| compound | symmetry | theory | calculated band gap [eV] |
|---|---|---|---|
| PPdSc | F-43m, no. 216 | r2SCAN0 | 1.62 |
| Si5Ti3 | P-62m, no. 189 | HSE06 | 0.00 |
| AgSn2 | I4/mcm | HSE12 | 0.00 |
| AgLu2Pd | P4/mmm, no. 123 | PBEsol+DMFT | 0.00 |